DFT results

baddeleyite (ZrO2), N at the O position complexed with La at the Zr position (N_O–La_Zr), charge -1, spin 1/2, on the O site with 4 Zr at a mean 2.21 Å, about C1 symmetry, nucleus: Zr with 6 O at 2.06 to 2.26 Å and 1 N at 2.28 Å, 2.28 Å from the atom with the most spin by DD-PBE0 on HSE06 geometries (remark: this charge is never the stable one; the isotropic part is numerically unsure by about 3 MHz; the isotropic part lacks core polarization) => isotropic ⁹¹Zr hyperfine coupling a 9.83 MHz